Calculated properties

- Ba1 Nb2 O6 (Pbam): r2SCANh high-frequency dielectric constant ε_∞ 4.61, lowest optical phonon frequency ω_opt(Γ) 15 cm^-1, highest Γ-point phonon frequency including LO–TO splitting 862 cm^-1
- Be1 Mg1 P4 Si2 (I-4): strained cells' stresses (r2SCAN) longitudinal (P-wave) modulus fed into AMSET 158 GPa
- N6 Nb5 (P63/mcm): DFT-r2SCAN net magnetization 0.00 Bohr magnetons per atom
- In2 La1 Pd4 (I4/mmm): DFT-r2SCAN formation energy from the elements -0.76 eV per atom
- Cd1 Ge2 O5 (P-1): Boltzmann equation in r2SCAN+rVV10 off-diagonal fraction κ_OD/κ_L at 300 K (BTE, r2SCAN) 11.00 %, r2SCAN Boltzmann-transport lattice thermal conductivity anisotropy (highest/lowest direction) at 300 K 1.44, lowest principal lattice thermal conductivity at 300 K from the phonon Boltzmann equation with r2SCAN force constants 3.66 W/m-K, average relative linewidth ⟨Γ/ω⟩ at 300 K from the r2SCAN phonon Boltzmann equation 2.10 %, lattice thermal conductivity (κ_xx + κ_yy + κ_zz)/3 at 300 K (r2SCAN, BTE) 4.37 W/m-K
- scheelite SrWO4: DFT-r2SCAN theoretical density 6.33 g/cm^3, ΔE vs. competing phases -122 meV atom⁻¹, E_coh 6.41 eV per atom [lab value: density = 6.354 g/cm³ (scheelite)]
- Se3 Y2 (Fddd): r2SCAN+rVV10 lattice thermal conductivity along the a axis at 300 K from the Boltzmann transport equation with r2SCAN 3.72 W/m-K, BTE-calculated b-direction phonon thermal conductivity κ_ph at 300 K in r2SCAN 3.43 W/m-K, c-axis lattice thermal conductivity at 300 K from the Boltzmann transport equation with r2SCAN 3.47 W/m-K, mean free path above which phonons carry half of the heat at 300 K (Boltzmann transport, r²SCAN) 56.4 nm, κ_L (avg., isotopically pure, 300 K, r2SCAN-BTE) 3.58 W/m-K, Γ_4ph/Γ_total of heat-carrying phonons at 300 K (r2SCAN, BTE) 4.4 %
- Cu1 In1 Te2 (I-42d): r2SCAN+rVV10 lattice thermal conductivity along the a axis at 300 K from the Boltzmann transport equation with r2SCAN 8.18 W/m-K, BTE-calculated b-direction phonon thermal conductivity κ_ph at 300 K in r2SCAN 8.18 W/m-K, c-axis lattice thermal conductivity at 300 K from the Boltzmann transport equation with r2SCAN 8.02 W/m-K, mean free path above which phonons carry half of the heat at 300 K (Boltzmann transport, r²SCAN) 141.4 nm, κ_L (avg., isotopically pure, 300 K, r2SCAN-BTE) 8.23 W/m-K, Γ_4ph/Γ_total of heat-carrying phonons at 300 K (r2SCAN, BTE) 18.5 % [lab value: thermal conductivity = 4.9 W/(m K) (chalcopyrite, 300 K)]
- Cd1 N1 Y2 (Cmcm): fully quasi-harmonic phonons in HSE06 (with r2SCAN's k-mesh correction) HSE06 fully quasi-harmonic mean linear CTE at 300 K 11.8 ppm/°C
- Tl2Cu3(SeO3)6 (P-1): r2SCAN+U with independent particles and r2SCAN+U's gap, where absorption reaches 1 per μm (remark: by direct transitions alone, 0.10 eV above the indirect gap) E(α = 1 μm⁻¹) 2.20 eV
- Ca4 Gd1 Se5 (I4/mmm): DFT-r2SCAN cell volume per atom 25.7 Å³/atom
- Ge3 Mg2 O8 (C2/m), temperature: 300, mass of: Mg, mass: 74.0: Boltzmann equation in r2SCAN, with Mg's mass set to 74 off-diagonal share of the phonon thermal conductivity at 300 K from r2SCAN Boltzmann transport with one atomic species assigned a different mass 2.69 %, four-phonon scattering fraction for heat-carrying modes at 300 K from the Boltzmann transport equation with r2SCAN and an altered atomic mass for one element 3.2 %, mean free path above which phonons carry half of the heat at 300 K (Boltzmann transport equation, r²SCAN, altered mass for one element) 88.7 nm, κ_ph,a (300 K, r2SCAN BTE, modified mass for one atomic species) 12.64 W/m-K, b-axis lattice thermal conductivity at 300 K (BTE, r2SCAN) with the atomic mass of one element changed 14.31 W/m-K, κ_ph ∥ c (300 K, phonon BTE, DFT-r2SCAN, modified mass for one element) 18.63 W/m-K
- Ca3 Ni1 Sn3 (C2/m), wavelength: 633, thickness: 10: DFT-r2SCAN minimum ħω_p over polarizations 2.03 eV, principal plasma energy ratio ħω_p,mid/ħω_p,max 0.55, R at 633 nm 47 %, −Re(ε)/Im(ε) at a wavelength of 633 nm 0.00, lightness in CIE L*a*b* colour space 72, a* value 2
- S3 Sn1 Sr1 (Pnma): Boltzmann equation in r2SCAN+rVV10 off-diagonal fraction κ_OD/κ_L at 300 K (BTE, r2SCAN) 8.00 %, r2SCAN Boltzmann-transport lattice thermal conductivity anisotropy (highest/lowest direction) at 300 K 2.26, lowest principal lattice thermal conductivity at 300 K from the phonon Boltzmann equation with r2SCAN force constants 1.81 W/m-K, average relative linewidth ⟨Γ/ω⟩ at 300 K from the r2SCAN phonon Boltzmann equation 2.20 %, lattice thermal conductivity (κ_xx + κ_yy + κ_zz)/3 at 300 K (r2SCAN, BTE) 2.63 W/m-K
- SnVO4 (I41md), (100) surface: DFT-r2SCAN ionisation energy 5.38 eV
- Cu2CdSiS4 (Pmn21): r2SCAN+rVV10 theoretical density 4.35 g/cm^3, ΔE vs. competing phases -16 meV atom⁻¹, E_coh 3.98 eV per atom [lab value: density = 4.27 g/cm³ (orthorhombic, X-ray density)]
- Cu1 Rb2 Ta1 Te4 (Fddd), temperature: 600, bands: hse06, carriers: electrons, doping: 19: phonons at Γ and the response to a field (r2SCAN+rVV10) static permittivity entered in the AMSET transport calculation 8.1, effective polar phonon energy 10 meV
- C14 Laves phase LuRe2: DFT-r2SCAN computed electronic band gap 0.00 eV
- Mg2Si (Fm-3m): HISS HISS-predicted energy gap 0.72 eV, offset of the lowest direct gap above the band gap calculated with HISS 2.19 eV [lab value: band gap = 0.78 eV (0 K)]
- HoAsO4 (I41/amd): r2SCAN+rVV10 formation energy from the elements -2.71 eV per atom
- Ga1 O4 Sb1 (Cmmm): DFT-r2SCAN cell volume per atom 10.8 Å³/atom
- Mn1 O6 Sb1 V1 (Pbcn): r2SCAN+U, with HSE06's ε∞ highest Γ-point phonon frequency including LO–TO splitting 877 cm^-1, maximum principal refractive index n_max 2.29
- Ga1 O3 Sc1 (P63cm): PBE0 formation energy from the elements -2.86 eV per atom
- C3 O2 Ti6 (C2/m): DFT-r2SCAN r2SCAN square-wire resistivity ρ (w = 8 nm, T = 300 K, any SOC correction included) 45.8 μΩ cm, electron transport relaxation time τ_tr at 300 K (Drude model, r2SCAN, incl. any SOC correction) 19.4 fs, phonon contribution to the resistivity at 77 K from Ziman's formula with the r2SCAN functional and any spin-orbit coupling (SOC) correction 1.52 μΩ cm, Drude plasma energy at the r2SCAN level, with any correction for the spin-orbit interaction 2.95 eV, relative increase in electron-phonon resistivity with temperature at 300 K in r²SCAN (spin-orbit correction included, if any) 0.475 % per K, ρ_max/ρ_min over directions (r2SCAN, SOC-corrected where applicable) 1.47
- In2 O5 Pb1 (Cmcm), (100) surface: DFT-r2SCAN specific surface energy 0.81 J/m^2
- Y11Ge10 (I4/mmm), (103) surface: DFT-r2SCAN vacuum work function 2.91 eV
- As1 Cu1 In2 Te2 (I-4m2), (001) surface: DFT-r2SCAN specific surface energy 0.28 J/m^2
- Cd1 Te5 Zn4 (I-4): r2SCAN+rVV10 bulk modulus 50 GPa
- chalcopyrite MgSnAs2, bands: hse06, direction: fastest, kelvin: 600, field: 100, length: 50, height: 0.78: ensemble Monte Carlo (on r2SCAN's valleys corrected by HSE06, with an input set by hand) (remark: with an input chosen by hand) average electron velocity over the first 50 nm at 100 kV/cm and 600 K 3.64 10⁷ cm/s, electron mobility parallel to the electric field at 600 K (Monte Carlo) 1500 cm2/V·s
- wurtzite-derived Mg2SbN3 (Cmc21): a fit to the RPA's screening (on r2SCAN's bands) range-separation parameter of the model dielectric function 1.31 Å⁻¹
- In1 Rb1 Te2 (I4/mcm): phonons at Γ and the response to a field (r2SCAN+rVV10) static permittivity entered in the AMSET transport calculation 9.5, effective polar phonon energy 17 meV
- O6 Ti2 Zr1 (P1): r2SCAN, of the electrons alone, at long wavelengths optical anisotropy Δn 0.195, refractive index n 2.431